Calculated properties

With CCSD(T)//ωB97X-D3(BJ), we obtain for the gas-phase ion-pair formation e⁻ + InCl(NEtMe) → In(NEtMe)⁺ + Cl⁻ + e⁻ (remark: not checked against measurements) a thermochemical onset at 0 K of 5.70 eV.